Computed values

compound  space group  system  theory  remark  result  observed
CuRu$_4$Ta$_2$Ti$_3$  P4mm  +1.6% (001) biaxial strain  DFT-PBE  -  density of electronic states g(E) within roughly 0.2 eV on either side of the Fermi level 0.488 states/eV per atom  -
CuNaF$_2$  P4/mmm  -  WC  doubtful  density of electronic states g(E) within roughly 0.2 eV on either side of the Fermi level 0.232 states/eV per atom  -
Mo$_2$BiAuO$_6$  Pmm2  -  DFT-PBEsol  -  density of electronic states g(E) within roughly 0.2 eV on either side of the Fermi level 0.409 states/eV per atom  -
Co$_3$HfC$_2$  P6/mmm  same cell size and shape as HfCo$_3$B$_2$  revPBE  -  density of electronic states g(E) within roughly 0.2 eV on either side of the Fermi level 0.710 states/eV per atom; maximum local spin moment 0.001 μ_B  -
NiCu2Ag  P4/mmm  -  WC  doubtful  density of electronic states g(E) within roughly 0.2 eV on either side of the Fermi level 0.528 states/eV per atom; average band velocity magnitude at E$_F$ 4.935 10⁵ m/s  -
theta-TaN  P-6m2  at 12 GPa  WC  -  density of electronic states g(E) within roughly 0.2 eV on either side of the Fermi level 0.036 states/eV per atom  -
PdFe$_2$  I4/mmm  same cell size and shape as Fe$_2$Ni  DFT-PBEsol  -  density of electronic states g(E) within roughly 0.2 eV on either side of the Fermi level 1.278 states/eV per atom; average band velocity magnitude at E$_F$ 3.228 10⁵ m/s; degree of spin polarisation around E$_F$ -0.20 %; maximum local spin moment 0.191 μ_B  -
W$_3$Ta$_2$C$_2$N$_3$  P3m1  +1% (0001) biaxial strain  DFT-PBE  -  density of electronic states g(E) within roughly 0.2 eV on either side of the Fermi level 0.167 states/eV per atom; E$_{strain}$ 5.218 meV per atom; average in-plane stress (tensile positive) 7.816 GPa  -
B2 LaMg  -  (001) biaxial strain, ε$_∥$ = -3%, ε$_⊥$ = 0  r2SCAN+D3(BJ)-ATM  -  density of electronic states g(E) within roughly 0.2 eV on either side of the Fermi level 0.923 states/eV per atom; average band velocity magnitude at E$_F$ 4.069 10⁵ m/s; average in-plane stress (tensile positive) -2.591 GPa  -
MoC  Cmcm  -  DFT-r2SCAN  -  density of electronic states g(E) within roughly 0.2 eV on either side of the Fermi level 0.474 states/eV per atom; average band velocity magnitude at E$_F$ 6.186 10⁵ m/s  -
Re3Ir  I4/mmm  +2% biaxial strain in the (001) plane, other dimensions held  DFT-PBEsol  -  density of electronic states g(E) within roughly 0.2 eV on either side of the Fermi level 0.799 states/eV per atom; average band velocity magnitude at E$_F$ 5.428 10⁵ m/s; E$_{strain}$ 31.59 meV per atom; average in-plane stress (tensile positive) 16.62 GPa  -
tetrataenite (NiFe)  -  (001) biaxial strain, ε$_∥$ = +2%, ε$_⊥$ = 0  AM05  -  density of electronic states g(E) within roughly 0.2 eV on either side of the Fermi level 0.652 states/eV per atom; average band velocity magnitude at E$_F$ 4.596 10⁵ m/s; degree of spin polarisation around E$_F$ -43.55 %; maximum local spin moment 2.623 μ_B; E$_{strain}$ 11.25 meV per atom; average in-plane stress (tensile positive) 8.094 GPa  unstrained Fe0.5Ni0.5 (alloy, Fm-3m): ordered moment 2.54 μB (single crystal, for Fe, 300 K, disordered, neutron scattering)
Re$_2$SSe$_3$  -  2D slab  DFT-PBE  -  density of electronic states g(E) within roughly 0.2 eV on either side of the Fermi level 0.267 states/eV per atom  -
MoTaS$_4$  P$\bar{6}$m2  -  PBE+D3(BJ)  -  density of electronic states g(E) within roughly 0.2 eV on either side of the Fermi level 0.387 states/eV per atom; modulus of rigidity (Hill average) 36.82 GPa; Young's modulus (Voigt–Reuss–Hill average) 91.99 GPa; elastic stiffness constant C$_{11}$ 212.7 GPa; elastic stiffness constant C$_{12}$ 61.92 GPa; elastic stiffness constant C$_{13}$ 8.86 GPa  -
MnBiO$_3$  R3c  -  rev-vdW-DF2  doubtful  density of electronic states g(E) within roughly 0.2 eV on either side of the Fermi level 0.141 states/eV per atom  -
PdTiGe  P$\bar{6}$2m  -  LDA (VWN)  -  density of electronic states g(E) within roughly 0.2 eV on either side of the Fermi level 0.512 states/eV per atom  -